Computed values

| compound | space group | system | method | remark | total magnetic moment per atom [Bohr magnetons per atom] | experiment |
|---|---|---|---|---|---|---|
| LaFeNb2O7Cl | P4/mmm | - | r²SCAN | - | 0.3 | - |
| tetragonal CoNiSi | P4/nmm | - | mBEEF | - | 0.2 | - |
| rhombohedral TlOsBr$_6$ | R$\bar{3}$m | uniaxially strained by -0.75% along [11$\bar{2}$0] | r²SCAN | - | 0.0 | - |
| tetragonal InCoRh$_2$ | I4/mmm | - | AM05 | - | 0.7 | - |
| orthorhombic GaCo$_2$Sc | Cmcm | - | r²SCAN | - | 0.5 | GaCo2Sc (Fm-3m): saturation moment per atom 0.125 μB (at 4.2 or 5 K) |
| monoclinic MnFe$_3$ | P2/m | - | BEEF-vdW | - | 1.9 | - |
| orthorhombic NiCdO$_2$ | Pmmm | in the MgNiO$_2$ lattice | GGA-PBEsol | - | 0.0 | - |
| tetragonal Ru$_5$AgCo$_4$ | P4/mmm | uniaxial ε_[100] = +2%, ε$_⊥$ = 0 | r²SCAN | doubtful | 0.9 | - |